According to HSE06, a neutral Zr antisite on the Au site (Zr(Au)) in cubic GaAuZr₆ (Pm3̄) (32-atom cell, μi = μi(pure element)) (remark: doubtful: it includes the strain energy of another functional's geometry) has a formation energy of 2.9 eV.
At the TASK level, a P substitutional on Se (P(Se)) (3-fold site) in monoclinic Bi₂Se₃O₁₀ (C2/c) (1-in-6 replacement) shows a net spin moment of the cell of 0.999 μB and a largest spin moment on one atom of 0.425 μB.
At the WC level, the (110) surface of PtNi2CuAl2 (P4mm) (4.1 Å film) shows a work function of 4.9 eV.
At the r2SCAN+SOC level, orthorhombic BiNbTiZr₅ (Amm2) shows a formation energy of 0.0 eV per atom.
At the SCAN+rVV10 level, a Sb substitutional on Sn (Sb(Sn)) (site 2 of 3) in monoclinic Sn₅Pd₂Mg₄ (P2/m) (1-in-15 replacement) (remark: doubtful: it includes the strain energy of another functional's geometry) shows a substitution energy of 0.1 eV.
According to r2SCAN, Cd substituting for In (site 2 of 2) in Ti12AgIn3 (P4/mmm) (1 in 6) has a density of states within about 0.4 eV of the Fermi level of 1.255 states/eV per atom.
At the r2SCAN+rVV10 level, the (100) surface of orthorhombic ZnCaBaP₂ (Cmc2₁) (thickness t = 8.3 Å) shows a surface energy of 1.1 J/m².
According to HSE06, a neutral interstitial N atom (Nᵢ) in rhombohedral Sn₆CuPd₁₂ (R3̄) (simulation box of 38 atoms) has a density of states within about 0.4 eV of the Fermi level of 0.278 states/eV per atom.
At the PBEsol level, a neutral La monovacancy (V(La)) (10-fold site) in monoclinic Sn₅La₂ (P2/m) (28-atom host supercell, La-rich regime) shows a formation energy of 3.5 eV.
According to rVV10, an atomically thin sheet of monoclinic AgSeO₃ (P2₁/m) (N = 2 layers) has a cleavage energy of 0.6 J/m².
At the r2SCAN+D3(BJ) level, a Mo substitutional on Pd (Mo(Pd)) in trigonal Pd₂HfTe₆ (P3̄m1) (1-in-8 replacement) shows a lattice constant a of 3.997 Å, a lattice constant c of 17.63 Å, a mean distance from the doped site to its 6 nearest neighbours of 2.711 Å and a change in volume per atom of 0.465 %.
At the PBEsol level, monoclinic Au₃AgPd₄V₄ (C2) (remark: doubtful) shows a formation energy of -0.2 eV per atom.
According to HSE06, the (110) surface of orthorhombic Sn₄Sr (Cmcm) (thickness t = 4.6 Å) has a density of states within about 0.2 eV of the Fermi level of 0.301 states/eV per atom.
According to r2SCAN, a N substitutional on O (N(O)) (next to 1 Cr, 2 Ni and 1 Zn) in orthorhombic NiCrZnO₄ (Imma) (1-in-16 replacement) has a substitution energy of 3.3 eV.
According to rMS-RPBEl, a neutral S monovacancy (V(S)) in tavorite-type HFeSO₅ (simulation box of 32 atoms) (remark: not the ground state) has a net spin moment of the cell of 18 μB and a largest spin moment on one atom of 4.061 μB.
According to rVV10, monoclinic La₂HFCl₄ (C2/m) has a volume of 23 Å³ per atom.